First-principles data

crystal, space group, system, method, remark, result, expt.
Al6 Nb1 Ta1(010), "C2/m, No. 12", 3.9-Å-thick slab, r2SCAN, -, workfunction 4.27 eV, -
Ge1 Si15, "P3m1, No. 156", "neutral native Si interstitial (Siᵢ), 48 atoms per supercell", HSE06, -, theoretical HOMO-LUMO energy gap ΔEHL 0.000 eV, -
C1 Ge1(11-20), "R-3m, No. 166", 6.5-Å-thick slab, PBE, -, workfunction 4.63 eV, -
Bi1 Mn1(11-20), "P6₃/mmc, No. 194", 4.2-Å-thick slab, PBEsol, -, surface energy per unit area 0.76 J/m², -
O4 Ti1 W1, "Pmmm, No. 47", -, SCAN, -, density of states within about 0.4 eV of the Fermi energy 0.446 states/eV per atom, -
O8 Sn3 Zn2, "P6₃mc, No. 186", -, r2SCAN, -, unit cell dimension a 6.264 Å; cell parameter along the c axis 9.309 Å, -
C1 Hf2 N2 Nb1, "P3m1, No. 156", "neutral Nb-site vacancy (V_Nb), 24-atom supercell, referenced to the pure elements", optB88-vdW, doubtful: it includes the strain energy of another functional's geometry, E_form 2.71 eV, -
L12 Fe₃Ga(111), "Pm-3m, No. 221", 8.4-Å-thick slab, LDA, -, surface energy per unit area 2.27 J/m², -
O2 Ti1(010), "Pnma, No. 62", 5.7-Å-thick slab, LDA, -, electron affinity (EA) 4.85 eV, O2 Ti1 (phase not stated): electron affinity 4.1 eV (from conduction band minimum versus vacuum)
Mn1 O3 Ti1, "R3c, No. 161", -, PBEsol, -, unit cell dimension a 5.104 Å; cell parameter along the c axis 13.82 Å, "a = 5.205, c = 13.699 Å (II, 298 K)"
Ga3PAs2, Pmn21, "(100) surface, 4.0 Å film", PET-MAD-S 1.6+D3(BJ) (machine-learned potential), -, surface energy per unit area 0.73 J/m², -
Al2 C4 Mo3 Ti3, "P3m1, No. 156", -, PBE, -, density of states within about 0.4 eV of the Fermi energy 0.428 states/eV per atom; modulus of rigidity (Hill average) 132.5 GPa; Young's modulus (Voigt–Reuss–Hill average) 325.2 GPa; elastic tensor component C11 369.7 GPa; elastic tensor component C12 109.6 GPa; elastic tensor component C13 122.3 GPa, -